First-principles data

crystal & case & method & remark & ¹⁷O quadrupole coupling C_Q (eQV_zz/h) [MHz] \\
\hline
low-density a-InGaZnO$_4$ (ρ = 5.24 g/cm³) & O atom (bonded to 1 In, 2 Ga and 1 Zn; 3.18 Å from the defect) at interstitial H (charge -1; as a hydroxyl; nearest metals Ga at 2.4 Å, Zn at 2.8 Å, In at 2.9 Å, Ga at 3.0 Å and Ga at 3.2 Å) & HSE06 on r2SCAN geometries & such values missed their lab check; a learned potential made the glass; it may ionize in a larger cell; metals trap two of the electrons, and in HSE06 such forms are almost never as stable as charge +1; includes a lasting rearrangement of the glass & -1.78 \\